Computed values

Crystal  System  Theory  Remark  ΔΦ_Bn at the top interface vs. the unmodified interface [eV]
a shorted capacitor of polar (Pca21) Hf0.5Zr0.5O2 (111) between Ru(0001) electrodes  6 cation planes thick, ordered alloy, hcp Ru strained to fit the film, abrupt single-domain model, polarization counted from cubic fluorite, with Al in place of the metal of the electrode's first plane at its top interface, polarized away from the top interface  LDA on r2SCAN+rVV10 geometries  not checked against measurements  -0.64